{"compound": "LiGdH2O", "space_group": "Pnma", "system": "(011) surface", "method": "DFT (r2SCAN)", "surface energy γ [J m-2]": 0.86}
{"compound": "Zr3MgN4", "space_group": "I4/mmm", "method": "DFT (r2SCAN)", "calculated E_gap [eV]": 0.00}